First-principles data

Crystal  Space group  System  Theory  Remark  Result
one Nb atom on free-standing monolayer InSe with one Se vacancy in the upper face  -  where it lands from below  r2SCAN+rVV10  -  net atomic charge of Nb from Bader analysis 1.06 e; Hirshfeld spin population of Nb, N↑ − N↓ 2.61 Bohr magnetons; total magnetic moment 3 Bohr magnetons; r_min(Nb–Se) 2.55 angstrom
I_Al defect 2.1 Å beneath the Al/Ru-terminated (110) surface of RuAl  -  -  RPBE on rescaled rev-vdW-DF2 geometries  the same calculation in rev-vdW-DF2 missed its lab check on pure metals  energy to replace one aluminum atom with iodine, referred to gaseous HI less half a molecule of H₂ and to solid aluminum 3.78 eV; impurity segregation energy, E(this site) − E(same site type 4.2 Å deep) 0.04 eV
the gas-phase oxidative addition Ru(PhEt) + PH3 → RuH(PhEt)(PH2)  -  PhEt: ethylbenzene  ωB97M-V//ωB97X-D3(BJ) (ωB97X-V for some structures)  this method missed its lab check on activation energies  enthalpy of activation at 298 K (singlet pathway, from separated reactants) -108.1 kJ mol⁻¹
amorphous Ga-Zn oxide (Ga:Zn = 1:5)  -  Zn atom (bonded to 4 O; 3.82 Å from the defect) at interstitial H (charge +1; as a hydroxyl; nearest metals Zn at 2.3 Å, Zn at 2.3 Å, Zn at 2.5 Å, Zn at 2.6 Å and Zn at 2.6 Å)  HSE06 on r2SCAN geometries  such values missed their lab check; a learned potential made the glass  C_Q (e²qQ/h) of ⁶⁷Zn 20.6 MHz
β-Si₃N₄(0001) (NH₂: 6.0/nm², NH: 6.0/nm²)  -  reaction N-ZrCl(NH2)2* + NH3 → N-Zr(NH2)3* + HCl (co-reactant's ligand exchange; following N-H* + ZrCl4 → N-ZrCl3* + HCl and then N-ZrCl3* + NH3 → N-ZrCl2(NH2)* + HCl and then N-ZrCl2(NH2)* + NH3 → N-ZrCl(NH2)2* + HCl; the grafted Zr is bonded to one N and three NH2 of the surface), 1.50 nm² surface cell  transition-state theory on rev-vdW-DF2//r2SCAN+rVV10  r2SCAN+rVV10 missed its lab check on barriers; the products lie above the transition state  base-10 logarithm of the forward reaction rate (s⁻¹ per vacant site) for the gaseous reactant at 1 Torr and 100 °C -2.7; base-10 logarithm of the forward reaction rate (s⁻¹ per vacant site) for the gaseous reactant at 1 Torr and 200 °C -1.6; base-10 logarithm of the forward reaction rate (s⁻¹ per vacant site) for the gaseous reactant at 1 Torr and 300 °C -0.8; base-10 logarithm of the forward reaction rate (s⁻¹ per vacant site) for the gaseous reactant at 1 Torr and 400 °C -0.3; decadic logarithm of the unimolecular rate constant (s⁻¹) for reaction of the adsorbed complex at 100 °C 1.4; decadic logarithm of the unimolecular rate constant (s⁻¹) for reaction of the adsorbed complex at 200 °C 3.6
monoclinic HfO₂  P2₁/c  tantalum–barium complex (Ta_Hf–Ba_Hf), total magnetic moment 1 μB for q = +2 and 0 μB for q = +1  HSE06  -  generalized coordinate change ΔQ, charge states +2/+1 3.54 amu^½ Å; maximum displacement of any atom between the q = +2 and q = +1 geometries 0.21 angstrom
gas-phase reaction [Zr(vinyl)4]2 → 2 Zr(vinyl)4  -  -  a collision-limit estimate on PBE0-D3(BJ)  not checked against measurements; at the collision or kT/h limit  log10 of the upper limit to the high-pressure-limit rate constant (s⁻¹) at 300 °C 13.1
BiSbTe₃  P2/m  cobalt-on-antimony substitution (Co_Sb), chemically ordered alloy, elemental reservoirs (Δμi = 0 for all species)  rev-vdW-DF2 with HSE06 band edges  an unsure finite-size correction; not checked against measurements  midgap formation energy 1.07 eV; ground-state defect charge for EF − EV = Eg/2 0.00 e
hydroxylated monoclinic ZrO2(001), with 7.5 bridging OH per nm², after adsorbing 3.7 HF per nm²  -  1.07 nm² cell  r2SCAN+rVV10  from a provisional projection  arithmetic mean of the F-Zr ICOHP over added F atoms bonded to 1 Zr -5.41 eV; mean fluorine–zirconium bond order (ICOBI) for added fluorine bound to 1 Zr 0.65
ZnO(101̄0)-supported Pt_5 (clean surface, wurtzite phase)  -  lowest-lying isomer found, unreacted with the support  rev-vdW-DF2  the same calculation in r2SCAN+rVV10 missed its lab check; the intact adatom is only metastable; rests on an intact structure that is metastable against reacting with the surface  reaction energy for cluster(N) → cluster(N−1) + isolated adatom, all adsorbed 2.00 eV
cluster of 6 Fe atoms on freestanding single-layer MoS₂ with one S vacancy per 16 top-layer S sites  -  lowest-lying isomer found, unreacted with the support  PBEsol  the same calculation in r2SCAN+rVV10 missed its lab check; each separated part has a vacancy of its own; rests on an intact structure that is metastable against reacting with the surface  fragmentation energy, N → 4 + 2 atoms, both fragments adsorbed 0.43 eV; fragmentation energy, N → 3 + 3 atoms, both fragments adsorbed -0.24 eV
W  Im-3m  kink in the step along [-111] on the (211) surface, unreconstructed, from the vicinal (15 5 8) surface with kinks 8.2 Å apart and terraces 10.7 Å wide, mean over the W atoms with 10 neighbours within 3.28 Å  PBEsol  -  outward displacement from the bulk position normal to the vicinal surface -0.08 angstrom; average relative bond-length change Δd/d_bulk -1.6 %; centre of the occupied d band (εd − EF) -2.52 eV